DFT results

r2SCAN shifted to the HSE06 gap run on Ca4H5Si3B5O20 (P1, no. 1) finished: n(589 nm) at 39° from the a axis = 1.64, refractive index at 589 nm in a direction 45° from the b axis = 1.65, principal index of refraction at λ = 589 nm with vibration direction 29° from c = 1.67
r2SCAN+rVV10 shifted to the HSE06 gap run on Rb3Ce2NpS6 (C2/m) finished: index of refraction at 589 nm for light polarized perpendicular to the ab-plane = 2.09, n (E ∥ b, λ = 589 nm) = 2.38, refractive index n along [100] at λ = 589 nm = 2.38
r2SCAN+rVV10 shifted to the HSE06 gap run on C12H12ClNO3 (P-1, no. 2) finished: refractive index at 589 nm in a direction 18° from the b axis = 1.53, index of refraction at 589 nm approximately perpendicular to the bc-plane = 1.89, principal index of refraction at λ = 589 nm with vibration direction 7° from c = 2.17
r2SCAN shifted to the HSE06 gap with spin–orbit coupling run on CePbTl2S4 (P2/m, no. 10) finished: principal index of refraction at λ = 589 nm with vibration direction 37° from c = 3.21, n (E ∥ b, λ = 589 nm) = 3.29, n(589 nm) at 19° from the a axis = 3.36